DFT results

When the etch step (*O)SiF3 + ClF3(g) → *OClF2 + SiF4(g) (ClF3 breaking the last Si-O back bond; once the site has reacted with 2 HF) on amorphous SiO2 slab carrying 4.1 F atoms per nm² of surface (Si site with initial Si-F bond lengths of 1.56, 1.57 and 1.57 Å and Si-O of 1.60 Å, cleavage of the 1.60 Å bond, 1.45 nm² surface cell) is calculated with r²SCAN+rVV10 (remark: one patch of a glass that a learned potential made; one site of one small amorphous model; the surface is metastable, as it has a lower form; so low a frequency is only rough), the lower bound on the imaginary frequency of the transition state is 41 1/cm.
We ran r²SCAN+rVV10 on the etch step SOCl2(g) → Cl (on 1 Ge) + SOCl (on 1 Ge and 1 O) (SOCl2 breaking its S-Cl bond) on pristine rutile GeO2(110) (in-plane cell area of 1.07 nm²) (remark: sensitive to the slab's thickness; so low a frequency is only rough) and found that its lower bound on the imaginary frequency of the transition state is 71 1/cm.